Calculated properties

When NbSe5 in Cmcm is calculated with rev-vdW-DF2, the theoretical density is 5.44 g cm⁻³, the ΔE vs. competing phases is 48 meV atom⁻¹ and the electronic density of states at the Fermi level N(E_F) is 0.28 per eV per atom. When K₂Se₅ in C2/m is calculated with r²SCAN+rVV10, the theoretical density is 3.99 g cm⁻³, the ΔE vs. competing phases is -13 meV atom⁻¹ and the cohesive energy is 2.89 eV atom⁻¹. When Lu₂CuFeO₆ in P2₁/c is calculated with r²SCAN+U, the theoretical density is 8.72 g cm⁻³ and the ΔE vs. competing phases is 39 meV atom⁻¹. When PoSe₃ in P-3m1 is calculated with optB86b-vdW, the theoretical density is 6.75 g cm⁻³. We ran r2SCAN meta-GGA on ScAlO₃ in P6₃/mmc and found that its theoretical density is 3.85 g cm⁻³, its ΔE vs. competing phases is 24 meV atom⁻¹ and its cohesive energy is 6.79 eV atom⁻¹. Measurements on ScAlO3 (perovskite, Pnma) find a density of 4.28 g/cm³. When NaPd₃H in Amm2 is calculated with r2SCAN meta-GGA, the theoretical density is 8.67 g cm⁻³, the ΔE vs. competing phases is 31 meV atom⁻¹ and the electronic density of states at the Fermi level N(E_F) is 0.37 per eV per atom. When CoScTe in F-43m is calculated with r2SCAN meta-GGA, the theoretical density is 7.05 g cm⁻³, the ΔE vs. competing phases is 148 meV atom⁻¹ and the cohesive energy is 4.45 eV atom⁻¹. We ran r²SCAN+rVV10 on GaSbHBr in P3m1 and found that its theoretical density is 4.21 g cm⁻³, its ΔE vs. competing phases is 100 meV atom⁻¹ and its cohesive energy is 2.67 eV atom⁻¹. We ran r2SCAN meta-GGA on ThIrSb₃ in Pbcm and found that its theoretical density is 10.47 g cm⁻³, its ΔE vs. competing phases is 84 meV atom⁻¹, its cohesive energy is 4.82 eV atom⁻¹ and its electronic density of states at the Fermi level N(E_F) is 0.45 per eV per atom. When Li₃MgNiO₂F₃ in P4/nmm is calculated with r2SCAN meta-GGA, the theoretical density is 3.73 g cm⁻³, the ΔE vs. competing phases is 18 meV atom⁻¹ and the cohesive energy is 4.66 eV atom⁻¹. We ran r2SCAN meta-GGA on V₂O in P4₂/mnm and found that its theoretical density is 5.82 g cm⁻³, its cohesive energy is 5.43 eV atom⁻¹ and its electronic density of states at the Fermi level N(E_F) is 0.27 per eV per atom. We ran r2SCAN meta-GGA on Pd₂AuCd in P4/mmm and found that its theoretical density is 13.11 g cm⁻³, its ΔE vs. competing phases is -13 meV atom⁻¹, its cohesive energy is 3.52 eV atom⁻¹ and its electronic density of states at the Fermi level N(E_F) is 0.23 per eV per atom. When Gd3Au5O12 in C2/c is calculated with r2SCAN meta-GGA, the theoretical density is 10.17 g cm⁻³ and the cohesive energy is 4.73 eV atom⁻¹. When RuGaAl in Fdd2 is calculated with r2SCAN meta-GGA, the theoretical density is 7.93 g cm⁻³, the ΔE vs. competing phases is -15 meV atom⁻¹ and the cohesive energy is 4.86 eV atom⁻¹. When Tm₂W₃O₁₂ in Pba2 is calculated with r²SCANh, the theoretical density is 6.55 g cm⁻³ and the ΔE vs. competing phases is 19 meV atom⁻¹. When Mg₄Al₃O in R-3m is calculated with r2SCAN meta-GGA, the theoretical density is 2.44 g cm⁻³, the ΔE vs. competing phases is 102 meV atom⁻¹, the cohesive energy is 3.21 eV atom⁻¹ and the electronic density of states at the Fermi level N(E_F) is 0.31 per eV per atom.